DFT results

With rev-vdW-DF2//r2SCAN+rVV10, we obtain for the etch step (*CH2)2(*O)SiF + HCl(g) → (*CH2)(*O)SiClF + *CH3 (HCl breaking the Si-C back bond; CH2 in place of two of the site's O neighbours) on α-cristobalite SiO₂(101) with 4.9 Q3 silanols per nm² (1.63 nm² cell) (remark: r2SCAN+rVV10 missed its lab check on barriers) an energy barrier from the adsorbed state of 1.95 eV, a transition-state energy relative to the separated reactants of 1.47 eV and a reverse activation barrier, Ea,rev of 1.37 eV.